formula, space group, system, method, remark, nearest-neighbor Li-Se distance (charge state 0) [Å], "Li off-site displacement, q = 0 [Å]", nearest-neighbor Li-Se distance (charge state -1) [Å], "Li off-site displacement, q = -1 [Å]", nearest-neighbor Li-Se distance (charge state -3) [Å], "Li off-site displacement, q = -3 [Å]"
cristobalite-like GeSe2, I-42d, Li on Ge's site, r²SCAN+rVV10, this charge state isn't settled, 2.50, 2.12, 2.42, 1.80, 2.49, 0.03